{"formula": "Ga7AlAs8", "sg": "F-43m", "case": "Ti on Ga's site, an ordered alloy, on the 24g site with 4 As neighbours at a mean 2.46 Å, in the growth that favours it most, with chemical potentials relative to the elements of -2.13 eV for Ti and -0.9 eV for Ga", "xc": "r2SCAN with HSE06 band edges", "remark": "not checked against measurements", "defect formation energy of the +1 charge state for EF at the valence band edge [eV]": 1.09, "defect formation energy of the 0 charge state for EF at the valence band edge [eV]": 1.69, "defect formation energy of the -1 charge state for EF at the valence band edge [eV]": 2.96, "formation energy for EF in the middle of the band gap [eV]": 1.69}
{"formula": "normal spinel MgAl₂O₄", "case": "Ni in an interstitial position, Δμi = 0 for all elements, relative to the elemental phases", "xc": "HSE06 hybrid DFT", "remark": "a lower state may be missing; a hybrid suits this metal reservoir poorly; not checked against measurements", "defect formation energy of the -2 charge state for EF at the valence band edge [eV]": 20.18}
{"formula": "ordered Mg₀.₇₅Cd₀.₂₅Te", "sg": "P4̄3m", "case": "Mg-site Na, atomically ordered alloy, growth limit most favourable to defect formation, sodium and magnesium chemical potentials of -1.67 and -1.96 eV, respectively, measured from the elements", "xc": "r2SCAN+rVV10 with HSE06 band edges", "remark": "not checked against measurements", "defect formation energy of the +1 charge state for EF at the valence band edge [eV]": 1.37, "defect formation energy of the -1 charge state for EF at the valence band edge [eV]": 1.96, "formation energy for EF in the middle of the band gap [eV]": 0.58}
{"formula": "ordered Ga₀.₂₅Al₀.₇₅P", "sg": "P4̄3m", "case": "Al-site Y, atomically ordered alloy, growth limit most favourable to defect formation, yttrium and aluminum chemical potentials of -3.71 and -1.45 eV, respectively, measured from the elements", "xc": "r2SCAN with HSE06 band edges", "remark": "the defect may not keep this charge in a larger cell; not checked against measurements", "defect formation energy of the +1 charge state for EF at the valence band edge [eV]": 2.75, "defect formation energy of the -1 charge state for EF at the valence band edge [eV]": 5.07}
{"formula": "diamond (C)", "case": "substitutional I atom, at the chemical-potential limit giving the lowest formation energy, Δμ(I) = -1.06 eV, Δμ(C) = 0.12 eV (elemental references)", "xc": "r2SCAN with HSE06 band edges", "remark": "not converged with the cell's size; not checked against measurements", "defect formation energy of the -2 charge state for EF at the valence band edge [eV]": 34.27}
{"formula": "ordered In₀.₂₅Al₀.₇₅As", "sg": "P4̄3m", "case": "Al-site Ga, atomically ordered alloy, growth limit most favourable to defect formation, gallium and aluminum chemical potentials of -0.13 and -0.47 eV, respectively, measured from the elements", "xc": "r2SCAN with HSE06 band edges", "remark": "not checked against measurements", "defect formation energy of the 0 charge state for EF at the valence band edge [eV]": 0.04, "formation energy for EF in the middle of the band gap [eV]": 0.04}
{"formula": "paraguanajuatite (Bi₂Se₃)", "case": "Bi-site B, at the chemical-potential limit giving the lowest formation energy, Δμ(B) = -0.44 eV, Δμ(Bi) = -1.04 eV (elemental references)", "xc": "r2SCAN+rVV10 with HSE06 band edges", "remark": "not checked against measurements", "defect formation energy of the 0 charge state for EF at the valence band edge [eV]": 1.03, "defect formation energy of the -2 charge state for EF at the valence band edge [eV]": 3.53, "formation energy for EF in the middle of the band gap [eV]": 1.03}
{"formula": "ordered ZnSe₀.₂₅S₀.₇₅", "sg": "P4̄3m", "case": "Zn-site Y, atomically ordered alloy, growth limit most favourable to defect formation, yttrium and zinc chemical potentials of -3.08 and 0 eV, respectively, measured from the elements", "xc": "r2SCAN with HSE06 band edges", "remark": "not checked against measurements", "defect formation energy of the +1 charge state for EF at the valence band edge [eV]": -0.35, "defect formation energy of the -1 charge state for EF at the valence band edge [eV]": 5.57, "defect formation energy of the -2 charge state for EF at the valence band edge [eV]": 9.59, "formation energy for EF in the middle of the band gap [eV]": 1.17}
{"formula": "ordered Ga₀.₁₂₅Al₀.₈₇₅N", "sg": "Cm", "case": "N-site C, chemically ordered alloy, host site 2a with 3 Al/1 Ga coordination, d_avg = 1.91 Å, in the growth limit that most favors the defect, μ_C = 0 eV and μ_N = -1.3 eV vs. the elements", "xc": "r2SCAN with HSE06 band edges", "remark": "an unsure finite-size correction; not checked against measurements", "defect formation energy of the +3 charge state for EF at the valence band edge [eV]": 2.67}